Calculated properties

MoTe2, sheet by PBE0@PBE => calculated energy band gap 2.18 eV
Ru3Cu (space group Pm-3m) by DFT-PBEsol => magnetic moment 0.35 μB/atom
ordered Cd0.5Hg0.5Se (space group Pmn2_1) by Stillinger-Weber (force field) => volume per atom 27.9 Å³ per atom
WNbS2Se2 (space group P-6m2) by GFN1-xTB (tight binding) => DOS near EF (about ±0.4 eV) 0.584 states/eV per atom, VRH shear modulus G 5.85 GPa, Young's modulus (Voigt–Reuss–Hill average) 16.89 GPa, C11 69.63 GPa, C12 68.92 GPa, C13 21.62 GPa
In2AlP2As (space group P-3m1), neutral Al vacancy, 24-atom cell, from the pure elements by MACE-MPA-0 (machine-learned potential) => formation energy E_f 2.38 eV
Zn5S2Se2Te (space group Imm2) by r²SCAN+D3(BJ) (remark: doubtful: it includes the strain energy of another functional's geometry) => E_f -0.81 eV/atom
KCl, (110) slab, 20.3-Å-thick slab by DFT-r2SCAN => E_vac − E_CBM 0.89 eV [experiment: KCl (Fm-3m): electron affinity 0.38 eV (single crystal, additively coloured crystal with K colloids, 300-450 C, assuming metal work function 2.2 eV, electronic conductivity temperature dependence)]
NiFeB2 (space group Pmn2_1) by DFT-r2SCAN (remark: doubtful: it includes the strain energy of another functional's geometry) => E_f -0.20 eV/atom
ordered Ta0.25Nb0.75As0.5P0.5 (space group Pmm2), S_P (next to 6 Nb), doped with 12.5% sulfur by DFT-PBEsol => DOS near EF (about ±0.4 eV) 0.263 states/eV per atom
SnC (space group P63mc), B substituting for C (site 2 of 3), 1 in 24 by DFT-PBE (remark: doubtful) => calculated widest gap in the density of states around EF 1.306 eV
ordered Sn0.5Si0.5C (space group P3m1) by SCAN => calculated widest gap in the density of states around EF 1.274 eV, calculated energy gap between occupied and unoccupied states 1.274 eV
Ge2Sb2S5 (space group P-3m1), two-dimensional crystal, 1-layer-thick film by DFT (LDA) => E_vac − E_CBM 5.00 eV